First-principles data

r2SCAN+rVV10 gives polar orthorhombic (Pca21) ZrO2 with Zn on 3.12% of the cation sites and compensating vacancies on 1.56% of the O sites (clamped to the polar phase's (111) plane at 0% biaxial strain, in its own lowest orientation, one quasi-random Zr31ZnO63 cell) a crystal volume per cation-sublattice site of 33.96 Å^3 and a mean of the two in-plane normal stresses (positive in tension) of 0.4 GPa.

r2SCAN+rVV10 predicts that Ti-alloyed polar Pca2₁ HfO2 with Ti on 12.5% of cation sites (clamped to the polar phase's (001) plane at +2% biaxial strain, in its own lowest orientation, one quasi-random Hf28Ti4O64 cell) has a crystal volume per cation-sublattice site of 33.33 Å^3 and a mean of the two in-plane normal stresses (positive in tension) of 4.4 GPa.

r2SCAN+rVV10 predicts that polar orthorhombic (Pca21) ZrO2 with Al on 6.25% of the cation sites and Ta on 6.25% of the cation sites ((001) film at 0% biaxial strain, one quasi-random Zr28Al2Ta2O64 cell, uniform polarization reversal through the tetragonal structure) has a transition-state volume per cation of 33.55 Å^3 and a calculated energy band gap (at the transition state) of 4.32 eV.

r2SCAN+rVV10 predicts that magnesium and tungsten co-doped AlN, hexagonal BN-like polymorph with planarity enforced, 12.5% and 4.17% of cation sites respectively (stress-free, one quasi-random Al40Mg6W2N48 cell) has a crystal volume per cation-sublattice site of 20.13 Å^3 and an axial ratio c/a of 1.258.

r2SCAN+rVV10 gives cation-codoped polar orthorhombic HfO2 containing La (6.25% of cation sites) and V (6.25% of cation sites) (stress-free, one quasi-random Hf28La2V2O64 cell, uniform polarization reversal with the polar and spacer layers swapping roles) (remark: another path to the same state is lower) a transition-state volume per cation of 35.77 Å^3 and a calculated energy band gap (at the transition state) of 2.42 eV.

r2SCAN+rVV10 gives polar orthorhombic (Pca21) ZrO2 with Mg on 6.25% of the cation sites and compensating vacancies on 3.12% of the O sites ((001) film at +2% biaxial strain, one quasi-random Zr30Mg2O62 cell, uniform polarization reversal with the polar and spacer layers swapping roles) a transition-state volume per cation of 34.80 Å^3 and a calculated energy band gap (at the transition state) of 4.21 eV.

r2SCAN+rVV10 gives antipolar o-HfO2 (Pbca) with 6.25% La cation substitution compensated by 1.56% vacancies on the O sublattice (clamped to the polar phase's (111) plane at +2% biaxial strain, in its own lowest orientation, one quasi-random Hf30La2O63 cell) a crystal volume per cation-sublattice site of 34.35 Å^3 and a mean of the two in-plane normal stresses (positive in tension) of 6.0 GPa.

r2SCAN+rVV10 gives yttrium and molybdenum co-doped ZrO2, antipolar orthorhombic phase (Pbca), at 6.25% and 3.12% of cation sites, respectively (stress-free, one quasi-random Zr29Y2MoO64 cell) a crystal volume per cation-sublattice site of 33.84 Å^3.

r2SCAN+rVV10 predicts that polar orthorhombic (Pca21) Hf0.5Zr0.5O2 with C on 1.56% of the anion sites and compensating vacancies on 1.56% of the O sites (stress-free, one quasi-random Hf16Zr16CO62 cell, uniform polarization reversal through the tetragonal structure) has a transition-state volume per cation of 33.59 Å^3 and a calculated energy band gap (at the transition state) of 3.17 eV.

r2SCAN+rVV10 gives wurtzite AlN co-doped with Zn (8.33% of cation sites) and Hf (8.33% of cation sites) ((0001) film at +1% biaxial strain, one quasi-random Al40Zn4Hf4N48 cell, lowest unconstrained path found for polarization reversal in 48 formula units) a transition-state volume per cation of 22.06 Å^3, a c/a ratio at the saddle point of 1.565 and a calculated energy band gap (at the transition state) of 2.83 eV.

r2SCAN+rVV10 gives polar orthorhombic (Pca21) Hf0.75Zr0.25O2 with Gd on 12.5% of the cation sites and compensating vacancies on 3.12% of the O sites (stress-free, one quasi-random Hf21Zr7Gd4O62 cell) a crystal volume per cation-sublattice site of 34.23 Å^3 and an average anion off-centring along the polar direction, relative to the fluorite sites of 0.243 Å.

r2SCAN+rVV10 gives polar orthorhombic (Pca21) ZrO2 with Nd on 6.25% of the cation sites and compensating vacancies on 1.56% of the O sites ((111) film at +2% biaxial strain, one quasi-random Zr30Nd2O63 cell, uniform polarization reversal with oxygen crossing the cation planes, through Pbcm) (remark: 4f levels left out) a transition-state volume per cation of 34.68 Å^3 and a calculated energy band gap (at the transition state) of 3.84 eV.

r2SCAN+rVV10 gives magnesium and tantalum co-doped GaN, hexagonal BN-like polymorph with planarity enforced, 4.17% and 2.08% of cation sites respectively (stress-free, one quasi-random Ga45Mg2TaN48 cell) a crystal volume per cation-sublattice site of 22.32 Å^3 and an axial ratio c/a of 1.413.

r2SCAN+rVV10 gives ZrO2:(Gd,F) in the polar Pca2₁ phase, 12.5% cation-site Gd and 6.25% anion-site F (stress-free, one quasi-random Zr28Gd4O60F4 cell, lowest unconstrained path found for polarization reversal in 32 formula units) (remark: 4f levels left out) a transition-state volume per cation of 34.98 Å^3 and a calculated energy band gap (at the transition state) of 4.46 eV.

r2SCAN+rVV10 gives wurtzite GaN co-doped with Mg (8.33% of cation sites) and Zr (8.33% of cation sites) ((0001) film at 0% biaxial strain, one quasi-random Ga40Mg4Zr4N48 cell, lowest unconstrained path found for polarization reversal in 48 formula units) a transition-state volume per cation of 23.91 Å^3, a c/a ratio at the saddle point of 1.635 and a calculated energy band gap (at the transition state) of 2.09 eV.

r2SCAN+rVV10 gives wurtzite ZnO:In with 12.5% cation-site substitution and 6.25% of cation sites vacant for charge compensation (stress-free, one quasi-random Zn39In6O48 cell, lowest unconstrained path found for polarization reversal in 48 formula units) a transition-state volume per cation of 23.75 Å^3, a c/a ratio at the saddle point of 1.458 and a calculated energy band gap (at the transition state) of 1.14 eV.

r2SCAN+rVV10 predicts that wurtzite GaN with Sr on 12.5% of the cation sites and Hf on 12.5% of the cation sites (stress-free, one quasi-random Ga36Sr6Hf6N48 cell, uniform polarization reversal through the layered hexagonal structure) has a transition-state volume per cation of 24.92 Å^3, a c/a ratio at the saddle point of 1.372 and a calculated energy band gap (at the transition state) of 1.22 eV.

r2SCAN+rVV10 gives cation-codoped polar orthorhombic HfO2 containing Al (3.12% of cation sites) and P (3.12% of cation sites) (stress-free, one quasi-random Hf30AlPO64 cell) (remark: a more distorted form of the stress-free polar phase is lower) a crystal volume per cation-sublattice site of 33.11 Å^3 and an average anion off-centring along the polar direction, relative to the fluorite sites of 0.242 Å.

r2SCAN+rVV10 gives zinc and tungsten co-doped GaN, hexagonal BN-like polymorph with planarity enforced, 37.5% and 12.5% of cation sites respectively (stress-free, one quasi-random Ga24Zn18W6N48 cell) (remark: an electronic state is unsure) a crystal volume per cation-sublattice site of 23.07 Å^3, an axial ratio c/a of 1.420 and a net cell spin moment with initial moments aligned parallel of -0.5 μ_B.

r2SCAN+rVV10 predicts that cation-codoped polar orthorhombic ZrO2 containing Sr (6.25% of cation sites) and Mo (6.25% of cation sites) (stress-free, one quasi-random Zr28Sr2Mo2O64 cell, uniform polarization reversal with the polar and spacer layers swapping roles) has a transition-state volume per cation of 34.72 Å^3 and a calculated energy band gap (at the transition state) of 2.32 eV.

r2SCAN+rVV10 predicts that non-polar orthorhombic (Pbcn) HfO2 with Al on 9.38% of the cation sites and P on 9.38% of the cation sites (stress-free, one quasi-random Hf26Al3P3O64 cell) has a crystal volume per cation-sublattice site of 33.15 Å^3.

r2SCAN+rVV10 gives rock-salt GaN co-doped with 25 at.% Mg and 25 at.% Sn (cation basis) (stress-free, one quasi-random Ga24Mg12Sn12N48 cell) a crystal volume per cation-sublattice site of 20.52 Å^3.

r2SCAN+rVV10 predicts that Pca2_1 HfO2:Ca with 3.12% Ca on the cation sublattice and 1.56% compensating plus 3.12% uncompensated V_O on the O sublattice (stress-free, one quasi-random Hf31CaO61 cell, uniform polarization reversal through the tetragonal structure) has a transition-state volume per cation of 33.19 Å^3 and a calculated energy band gap (at the transition state) of 1.79 eV.

r2SCAN+rVV10 predicts that wurtzite ZnO co-doped with Li (4.17% of cation sites) and Al (4.17% of cation sites) (stress-free, one quasi-random Zn44Li2Al2O48 cell, lowest unconstrained path found for polarization reversal in 48 formula units) has a transition-state volume per cation of 23.63 Å^3, a c/a ratio at the saddle point of 1.615 and a calculated energy band gap (at the transition state) of 1.31 eV.